DFT results

At the r2SCAN+rVV10 level, a 3-atom W cluster on CH3-terminated Si(111), with one CH3 per top-layer Si atom (most favorable stacked or standing-up configuration) shows a minimum W-W interatomic distance in the cluster of 2.24 Å, a nearest-neighbour distance to surface H of 2.25 Å, a cluster net charge from Bader analysis of 0.11 e, a sum of the Hirshfeld spin moments of the cluster atoms of 0.1 μ_B and a cluster/support interaction energy with the isolated cluster kept at its adsorbed geometry (positive for attraction) of 0.70 eV.